Compound	System	Functional	Result
one Se atom on free-standing graphene with a divacancy whose 4 rim atoms are replaced by N	where it lands	r2SCAN+rVV10	distance from the centre plane of the sheet 0.09 Å; Se Bader charge 1.00 e; local magnetic moment of Se (PAW sphere) 0.06 μ_B; shortest guest–sheet Se–N distance 2.00 Å; maximum displacement of the membrane atoms 0.29 Å
one Cl atom on free-standing graphene with a single C vacancy whose 3 rim atoms are replaced by N	where it lands	r2SCAN+rVV10	distance from the centre plane of the sheet 2.16 Å; Cl Bader charge -0.28 e; local magnetic moment of Cl (PAW sphere) 0.00 μ_B; shortest guest–sheet Cl–C distance 1.92 Å; maximum displacement of the membrane atoms 0.55 Å; magnetic moment from the integrated net spin density 0.00 μ_B